Ta2Pt2Se5Te3 (P3m1) by rVV10 -> density of states within about 0.4 eV of the Fermi energy 0.466 states/eV per atom
NbMoSSe3 (Pmm2), neutral Mo-on-Nb antisite (next to 6 Se), 24-atom cell by r2SCAN+D3(BJ) -> density of states within about 0.4 eV of the Fermi energy 0.420 states/eV per atom
BaSrCa2Pt (P4/mmm), neutral Ca-on-Ba antisite, 30-atom cell by DFT (r2SCAN) -> density of states within about 0.4 eV of the Fermi energy 0.735 states/eV per atom
Hf3ZrC2Sn2 (P3m1), neutral C monovacancy (VC) (next to 6 Hf), 32 atoms/cell by DFT (PBEsol) -> density of states within about 0.4 eV of the Fermi energy 0.431 states/eV per atom
1T-PtTe2, B atom occupying a Pt lattice site (BPt), sublattice concentration 1/18 by hybrid DFT (HSE06) -> density of states within about 0.4 eV of the Fermi energy 0.259 states/eV per atom
La5As3PSb (Cm) by DFT (r2SCAN) -> density of states within about 0.4 eV of the Fermi energy 0.138 states/eV per atom
Mo2AsS2 (P-1), neutral antisite S on the As sublattice (SAs), 30 atoms/cell by r2SCAN+D3(BJ)-ATM -> density of states within about 0.4 eV of the Fermi energy 0.304 states/eV per atom
NbMo3S4Se4 (P-6m2), Sb substituting for Mo (next to 3 S and 3 Se), 16.7% Sb by DFT-LDA -> density of states within about 0.4 eV of the Fermi energy 0.272 states/eV per atom
Zr3PtNiAuZn3 (P3), neutral Au-on-Zr antisite, 27-atom cell by DFT (PBEsol) -> density of states within about 0.4 eV of the Fermi energy 0.597 states/eV per atom
Mg14CuAl (P-6m2), neutral Al interstitial (Al_i), 48 atoms/cell by DFT (r2SCAN) -> density of states within about 0.4 eV of the Fermi energy 0.356 states/eV per atom
TaSn4Se10 (P-3m1), neutral Se vacancy (site 4 of 5), 45-atom cell by rVV10 (remark: doubtful: the cells may differ in a second way, such as a distortion that only some of them made, so their differences needn't come from the stated change) -> density of states within about 0.4 eV of the Fermi energy 0.224 states/eV per atom
Mo2CSi (P-6m2) by r2SCAN+SOC -> density of states within about 0.4 eV of the Fermi energy 0.462 states/eV per atom
K2Ni4Te3Se (Amm2) by MS1 -> density of states within about 0.4 eV of the Fermi energy 0.776 states/eV per atom
AgCu2GaTe4 (Amm2) by BEEF-vdW -> density of states within about 0.4 eV of the Fermi energy 0.501 states/eV per atom
Ti5Ge3 (P63/mcm), Co substituting for Ge, 1 in 12 by AM05 -> density of states within about 0.4 eV of the Fermi energy 0.834 states/eV per atom
FeSi2 (P4/mmm), Li substituting for Fe, 1 in 8 by vdW-DF3-opt2 -> density of states within about 0.4 eV of the Fermi energy 0.375 states/eV per atom
PdNiGe (P4/nmm), Bi atom occupying a Pd lattice site (BiPd), sublattice concentration 1/8 by DFT (PBEsol) -> density of states within about 0.4 eV of the Fermi energy 0.409 states/eV per atom
TaPd5Zn4 (P4/mmm) by DFT (PBEsol) -> density of states within about 0.4 eV of the Fermi energy 0.330 states/eV per atom
Ti2V5W5 (P3m1) by vdW-DF3-opt1 -> density of states within about 0.4 eV of the Fermi energy 1.219 states/eV per atom
VCr2AlB4 (Pmmm) by hybrid DFT (HSE06) -> density of states within about 0.4 eV of the Fermi energy 0.254 states/eV per atom
ordered Mg2.5Zn0.5In (C2/m), Pb atom occupying an In lattice site (PbIn), sublattice concentration 1/8 by DFT-LDA -> density of states within about 0.4 eV of the Fermi energy 0.368 states/eV per atom
tetragonal spinel MnV2O4 (I41/amd), Ti atom occupying a vanadium lattice site (Ti_V), sublattice concentration 1/8 by DFT (r2SCAN) (remark: not the ground state; doubtful: the cells may differ in a second way, such as a distortion that only some of them made, so their differences needn't come from the stated change) -> density of states within about 0.4 eV of the Fermi energy 0.302 states/eV per atom
ordered PtSe1.2Te0.8 (P-3m1), Ga atom occupying a Pt lattice site (GaPt) (next to 3 Se and 3 Te), sublattice concentration 1/20 by r2SCAN+SOC -> density of states within about 0.4 eV of the Fermi energy 0.297 states/eV per atom
Pt2Cu3 (C2/m), neutral B interstitial, 30-atom cell by DFT (PBEsol) -> density of states within about 0.4 eV of the Fermi energy 0.542 states/eV per atom